First-principles data

chromium antimonate (CrSbO4) in Cmcm was studied in DFT (PBEsol) (remark: not the ground state), where its largest spin moment on one atom equals 2.609 μB.
Within HSE06 hybrid DFT, Mn2STe in P-6m2 (+3.6% shear strain between [11-20] and [0001]) is found to have a largest spin moment on one atom of 4.347 μB.
Fe3SSe2 in Cmcm (on the lattice of Cu3SSe2) was studied in HSE06 hybrid DFT, where its largest spin moment on one atom equals 3.250 μB.
Ti3VO8 in Immm (-0.5% uniaxial strain along [010]) was studied in DFT (PBE), where its largest spin moment on one atom equals 0.879 μB, its energy relative to the unstrained cell equals 0.371 meV/atom and its uniaxial stress, positive in tension equals -1.926 GPa.